Computed values

Calculations on interstitial P diffusion in MoN (space group Pnma) (at rest P takes a site of N and pushes that atom out, at the highest saddle for diffusion in three dimensions, P next to 1 N, host Mo displaced off the lattice sites) with r²SCAN yield a shortest P-N distance of 1.66 Å, a distance of P from the nearest ideal Mo site (a vacated one) of 1.09 Å and a length of P's hop of 1.72 Å.